Simulation summary

[r2SCAN meta-GGA] PbY2F8 [C2/m]: ΔEf = -3.95 eV/atom
[r2SCAN meta-GGA] Ti3Co5 [Cmmm]: ΔEf = -0.28 eV/atom
[r2SCAN meta-GGA] HgAu2SiSe2S2 [C2]: ΔEf = -0.25 eV/atom
[r2SCAN meta-GGA] LiMgAlH6 [P6_3]: ΔEf = -0.19 eV/atom [experiment: LiMgAlH6 (P321): formation enthalpy = -186.4 kJ/mol]
[r2SCAN meta-GGA] HfV2B2 [I4/mmm]: ΔEf = -0.70 eV/atom
[r2SCAN meta-GGA] dipotassium hexachlorotungstate [I4/mmm]: ΔEf = -1.63 eV/atom [experiment: K2WCl6 (Fm-3m): formation enthalpy = -1380 kJ/mol, or -1.589 eV/atom (single crystal, 298 K)]
[r2SCAN+rVV10] S [R-3]: ΔEf = 0.04 eV/atom [experiment: S (monoclinic, P21/c): formation enthalpy = 0.3 kJ/mol (298 K, relative to rhombic S)]
[r2SCAN meta-GGA] Ba2MnS3 [Pnma]: ΔEf = -2.03 eV/atom
[r2SCAN+rVV10] NbFeB [P-62m]: ΔEf = -0.53 eV/atom
[r2SCAN+rVV10] GaAlTe3 [Cc]: ΔEf = -0.45 eV/atom
[r2SCAN meta-GGA] CaHfN2 [R-3m]: ΔEf = -1.84 eV/atom
[r2SCAN meta-GGA] Sc6Rh7Al16 [Fm-3m]: ΔEf = -0.90 eV/atom
[r2SCAN meta-GGA] ZnHfO3 [R-3c]: ΔEf = -2.86 eV/atom
[r2SCAN meta-GGA] 6H-A Ba3NiSb2O9: ΔEf = -2.25 eV/atom
[r2SCAN+rVV10] Cu2BeI4 [I-42m]: ΔEf = -0.37 eV/atom
[r2SCAN meta-GGA] YThCo4B4 [P4/mmm]: ΔEf = -0.50 eV/atom